Within LDA, neutral V_{Si} (site 2 of 5) in GeSi4 (space group I-4m2, No. 119) (50-atom supercell) is found to have a total spin magnetic moment of the cell of 0.069 Bohr magnetons and a highest spin moment of any atom of 0.011 Bohr magnetons.
Within HSE06, neutral Nb_{Rh} (site 2 of 2) in HfNbRh6 (space group P4/mmm, No. 123) (32-atom supercell) is found to have a density of states N(E) averaged over approximately EF ± 0.4 eV of 0.444 states/eV per atom.
Within HSE06, Ag_{Mn} in Li2MnSnSe4 (space group I-4, No. 82) (substituted fraction x = 1/4) is found to have a computed maximum bandgap in the neighbourhood of the Fermi energy of 1.897 eV, a computed E_LUMO − E_HOMO of 0.000 eV and a highest spin moment of any atom of 4.466 Bohr magnetons. Experimentally, undoped Li2MnSnSe4 (orthorhombic) has a band gap of 2.03 eV.
Within r2SCAN+SOC, RhAu3Cu4(100) surface (space group C2/m, No. 12) (4.0 Å thick film) is found to have a workfunction of 5.06 eV.
An atomically thin sheet of Bi2Se2Te (space group R3m, No. 160) (2-layer stack) was studied in PET-OMat-S+D3(BJ) (machine-learned potential), where its cleavage energy equals 0.39 J/m2.
ScNb2B4(010) surface (space group Immm, No. 71) (6.7 Å thick film) was studied in HSE06, where its computed band gap equals 0.00 eV.
Zn substituting for Pd (site 2 of 3) in Hf3Pd5 (space group P4/mmm) (1 in 20) was studied in r2SCAN, where its cell length a equals 3.423 Å, its c-axis length equals 11.71 Å, its mean dopant–neighbour distance over the 10 closest atoms equals 2.786 Å and its relative change in volume per atom equals -0.086 %.
SrZnOTe(11-20) surface (space group P63mc, No. 186) (8.3 Å thick film) was studied in PBEsol, where its surface energy σ equals 0.49 J/m2.
Within MACE-MPA-0 (machine-learned potential), Pd6Ga8Al (space group R-3) is found to have a single-crystal elastic constant C44 of 29.03 GPa, a ν (Hill average) of 0.348, a polycrystalline longitudinal sound velocity of 4.315 km s⁻¹, an aggregate shear-wave velocity VS of 2.083 km s⁻¹ and a Debye temperature (elastic) of 273.0 K.
SrTe3(100) surface (space group P-421m, No. 113) (3.9 Å thick film) was studied in HSE06, where its computed band gap equals 1.32 eV.
Neutral Se_{Te} in Cd8S5SeTe2 (space group Pmm2, No. 25) (32-atom cell, chemical potentials of the pure elements) was studied in HSE06 (remark: doubtful: it includes the strain energy of another functional's geometry), where its defect formation energy equals -0.46 eV.
Within SOGGA, N_{O} in cubic rhenium(VI) oxide (x_N = 2.08%) is found to have a density of states N(E) averaged over approximately EF ± 0.4 eV of 0.213 states/eV per atom.
TiFe3Al2(110) surface (space group P4/mmm, No. 123) (12.2 Å thick film) was studied in PBEsol, where its surface energy σ equals 2.42 J/m2.
Within r2SCAN+D3(BJ), a sheet of In2Ga4Te3S3 (space group Cm) (1 layer) (remark: doubtful) is found to have an E_vac − E_CBM of 4.01 eV.
PdPtOCl2 (space group C2/c, No. 15) was studied in BLYP (remark: doubtful: it includes the strain energy of another functional's geometry), where its mixing energy relative to Pd2OCl2 and Pt2OCl2 in the I41/amd structure equals -6.127 meV atom⁻¹.
Fe4Ni (space group R-3m, No. 166) was studied in EAM (force field), where its volume equals 11.4 Å³ per atom.